When LiLuTe2 (P3m1, #156) is calculated with r²SCAN, the lattice thermal conductivity at 300 K, averaged over x, y and z is 3.740 W/(m K), the basal-plane (⊥ c) lattice thermal conductivity at T = 300 K is 4.434 W/(m K), the phonon thermal conductivity along the c-axis at 300 K is 2.353 W/(m K) and the κl,avg (300 K, no isotope scattering) is 3.779 W/(m K).
When Sc5Al2N7 (R-3m) (+0.5% biaxial strain in the (0001) plane) is calculated with PET-OMAD-S (machine-learned potential), the lattice thermal conductivity at 300 K, averaged over x, y and z is 15.74 W/(m K), the basal-plane (⊥ c) lattice thermal conductivity at T = 300 K is 16.12 W/(m K), the phonon thermal conductivity along the c-axis at 300 K is 14.97 W/(m K) and the κl,avg (300 K, no isotope scattering) is 15.74 W/(m K).
We ran PET-OMAD-S (machine-learned potential) on Ga2Al3N5 (R3m, #160) (-2.4% isotropic strain within the (0001) plane) and found that its lattice thermal conductivity at 300 K, averaged over x, y and z is 138.7 W/(m K), its basal-plane (⊥ c) lattice thermal conductivity at T = 300 K is 168.2 W/(m K) and its κl,avg (300 K, no isotope scattering) is 149.1 W/(m K).
We ran PET-OMAD-S+D3(BJ) (machine-learned potential) on delafossite silver gallium oxide (R-3m, #166) and found that its lattice thermal conductivity at 300 K, averaged over x, y and z is 24.36 W/(m K), its basal-plane (⊥ c) lattice thermal conductivity at T = 300 K is 21.68 W/(m K), its phonon thermal conductivity along the c-axis at 300 K is 29.72 W/(m K) and its κl,avg (300 K, no isotope scattering) is 24.73 W/(m K).